Computed values

palladium platinum telluride (PdPt$_4$Te) (space group Cm) by PET-OMat-S (machine-learned potential) => formation energy from the elements -0.04 eV atom⁻¹
barium strontium iridium oxide (BaSr$_3$Ir$_2$O$_9$) (space group P$\bar{3}$m1) by MACE-MPA-0 (machine-learned potential) => formation energy from the elements -1.96 eV atom⁻¹
Y$_3$Sc$_2$ intermetallic (space group R$\bar{3}$m) by rMS-RPBEl (remark: doubtful: it includes the strain energy of another functional's geometry) => formation energy from the elements 0.08 eV atom⁻¹
GdYNb2O8 (space group I-4m2) by GGA-PBEsol => formation energy from the elements -3.17 eV atom⁻¹
Zr$_2$Sn intermetallic (space group P4/nmm) by r²SCAN => formation energy from the elements -0.53 eV atom⁻¹
Au5Ag2Al (space group Pbam) by PET-OMAD-S (machine-learned potential) => formation energy from the elements -0.15 eV atom⁻¹
BeAg2SnS4 (beryllium silver tin sulfide) (space group I-42m, No. 121) by HSE => formation energy from the elements -0.51 eV atom⁻¹
wadsleyite (Mg2SiO4) (space group Imma) by MACE-MPA-0 (machine-learned potential) => formation energy from the elements -2.91 eV atom⁻¹; vs experiment: formation enthalpy -2142 kJ/mol (β, 298 K)
Cd$_2$SiGeP$_4$ (space group I$\bar{4}$) by r²SCAN => formation energy from the elements -0.22 eV atom⁻¹
Cs4Pb3GeSb4 (space group Cm) by BEEF-vdW (remark: doubtful: it includes the strain energy of another functional's geometry) => formation energy from the elements -0.29 eV atom⁻¹
V3WO8 (space group Immm) by GGA-PBEsol => formation energy from the elements -2.38 eV atom⁻¹
PbGe$_5$Se$_6$ (space group P$\bar{6}$2m) by GGA-PBEsol => formation energy from the elements -0.15 eV atom⁻¹
Mo4Rh8CoNi3 (space group Cm) by r²SCAN => formation energy from the elements -0.16 eV atom⁻¹
silver copper indium telluride (AgCuIn$_2$Te$_4$) (space group I$\bar{4}$2m) by rSCAN (remark: doubtful: it includes the strain energy of another functional's geometry) => formation energy from the elements -0.36 eV atom⁻¹
MoIr$_3$ intermetallic (space group P6$_3$/mmc) by N12 (remark: doubtful: it includes the strain energy of another functional's geometry) => formation energy from the elements -0.34 eV atom⁻¹
Ta$_3$Nb$_5$C$_6$Si$_2$ (space group P3m1) by WC (remark: doubtful: it includes the strain energy of another functional's geometry) => formation energy from the elements -0.64 eV atom⁻¹